Compound; Space group; System; lab value; Method; Formation energy [eV/atom]
NaMgBO3; C2/m; -; -; r²SCAN+rVV10; -2.54
LuOAt; Pmmn, #59; -; -; r²SCAN+D4; -2.75
Ba3Ca3HgSn2; P-62m, #189; -; -; PBE; -0.53
LuTeI; P3m1, #156; -; -; r²SCAN+rVV10; -1.50
B2As4O9; P63; -; -; r²SCAN+rVV10; -1.63
BiTe2; P4/nmm, #129; -; -; r²SCAN+rVV10; -0.08
Y2Ge2O7; Cmc2_1, #36; non-spin-polarized; -; r2SCAN; -2.73
Ti3Mo4B8C2; Immm; -; -; r2SCAN; -0.71
LiAlH4; P2_1/c, #14; -; LiAlH4 (monoclinic, P21/c): formation enthalpy = -117 kJ/mol (298.15 K); r²SCAN+rVV10; -0.24
Na3InSiO5; Pna21; -; -; r2SCAN; -2.22
Cu2PtGe; P4/mmm, #123; -; -; r2SCAN; -0.12
LiMg2In2; I4/mmm, #139; -; -; r2SCAN; -0.19
BaMg2NiH8; P-3m1, #164; -; -; PBEsol; -0.33
BaSnF4; P4/nmm, #129; -; -; r2SCAN; -3.34
Li3Pa7P6S10; P1; -; -; r²SCAN+rVV10; -1.45
SmOF; R-3m; -; -; r2SCAN; -4.16
Y3InO; Pm-3m, #221; -; -; r2SCAN; -1.57
LiTiPd2; Fm-3m; -; -; r2SCAN; -0.52
CaPd2Al2; P4/nmm, #129; -; -; PBEsol; -0.77
La3GaN; Imma; -; -; r2SCAN; -0.95
KAsF6; R-3, #148; -; -; r2SCAN; -2.65
Cs2TlI3; P-3m1, #164; -; -; r2SCAN; -1.41
SnBrF; Pna2_1, #33; -; -; r²SCAN+rVV10; -1.65
K4Na4Ni3Ga4; P-3m1; -; -; r²SCAN+rVV10; -0.12
TlCdAsTe3; Pc; -; -; r2SCAN; -0.23
Na2BiCuCl6; R3, #146; -; -; r2SCAN; -1.41
K2Li3LuO4; P-1, #2; -; -; r2SCAN; -2.21
NbSCl3; P2/c, #13; -; -; r²SCAN+D4; -1.43
KGaTe2; I4/mcm, #140; -; -; r²SCAN+rVV10; -0.84
LiMgSn; P-62m, #189; -; -; PBEsol; -0.31
BaAlSi; P6_3/mmc, #194; -; -; r2SCAN; -0.47
CaTiPd2; P4/mmm, #123; -; -; r2SCAN; -0.60